{"compound": "half-Heusler IrMnSb", "space_group": "F-43m", "system": "neutral point defect Ir_{Mn}, 24-atom supercell, elemental reference states", "method": "GGA-PBEsol", "formation energy [eV]": 0.9}
{"compound": "hexagonal BN", "space_group": "P-6m2", "system": "2D form, 1L", "method": "PET-OMat-S (machine-learned potential)", "remark": "doubtful: it includes the strain energy of another functional's geometry", "formation enthalpy [eV/atom]": -1.3}